[HSE06 on r2SCAN geometries] amorphous InGaZnO4, Ga atom (bonded to 4 O; 3.72 Å from the defect) at an O vacancy (charge +2; the missing O was bonded to 1 Ga and 3 Zn; nearest metals Zn at 2.1 Å, Zn at 2.6 Å, Zn at 2.7 Å, Ga at 2.9 Å and In at 3.5 Å) (remark: such values missed their lab check; a learned potential made the glass): ⁷¹Ga C_Q = 23.6 MHz
[LAK on r2SCAN geometries] amorphous Ga2O3, Ga atom (neighbours O at 1.82, 1.83, 1.88 and 1.96 Å; nearest metal Ga at 3.16 Å; 2.49 Å from the defect) at interstitial H (charge +1; as a hydroxyl; nearest metals Ga at 2.5 Å, Ga at 2.7 Å, Ga at 2.8 Å, Ga at 2.8 Å and Ga at 2.8 Å) (remark: such values missed their lab check; a learned potential made the glass): ⁷¹Ga C_Q = 23.6 MHz, EFG tensor asymmetry = 0.83